Computed values

- 3C-CSi [F-43m], (P_Si–V_C) defect complex, 3C polytype, charge +2, spin 1/2, about C3v symmetry, nucleus: Si with 4 C at 1.88 to 1.89 Å, 4.43 Å from the atom with the most spin, mean of 3 alike: DD-PBE0 on HSE06 geometries (remark: the isotropic part lacks core polarization) A_iso(²⁹Si) -5.57 MHz, A_dip(²⁹Si) (A∥ = A_iso + 2A_dip) -0.45 MHz